[r2SCAN meta-GGA] SiC [P63mc, No. 186], substitutional V on the Si site at the Si-core 30° Shockley partial in the basal plane, 4H polytype, Burgers vector 1/3⟨1-100⟩, line along ⟨11-20⟩, glide plane (0001), core structure: glide set, with its core atoms paired along the line, one defect per 12.3 Å of line: V nearest-neighbour distance at the dislocation core (q = 0) = 1.99 Å, q_Löwdin(V) at the dislocation core, defect charge q = 0 = 1.15 e, Hirshfeld-projected atomic moment of vanadium at the dislocation core for defect charge 0 = 0.94 μB, distance of the lowest-energy site from the dislocation core centre, charge state 0 = 2.7 Å, excess Voronoi volume of its most stable site in the clean dislocation core, for charge state 0 = 4.3 %